crystal	system	method	remark	share of the assigned vibration in the band [%]
hydroxylated α-cristobalite SiO2(101) (single silanols, 4.9 OH/nm²)	band of the rock of CH3 bonded to C (the 4th highest in wavenumber of 5 such; one mode per cell) at the reacting site after the step O-SiMe3* + [AlMe2(OiPr)]2 → O-Al2Me3(OiPr)2* + SiMe4 (earlier: SiMe3(NMe2) binds at O-H and loses NMe2 as HNMe2), cell area 1.6 nm²	r²SCAN+rVV10	the product may have lower forms	28